First-principles data

With DFT-r2SCAN, we obtain for amorphous Ni50B28W22 (remark: a learned potential made the glass) a specific heat capacity in the harmonic approximation at 500 K of 0.320 J/g·K and a specific heat capacity in the harmonic approximation at 600 K of 0.326 J/g·K.

With r²SCAN+rVV10, we obtain for a-Al2O3–La2O3–SrO (70.9 mol% Al2O3, 10.9 mol% La2O3, 18.2 mol% SrO) (remark: a learned potential made the glass) a specific heat capacity in the harmonic approximation at 500 K of 0.744 J/g·K and a specific heat capacity in the harmonic approximation at 600 K of 0.779 J/g·K.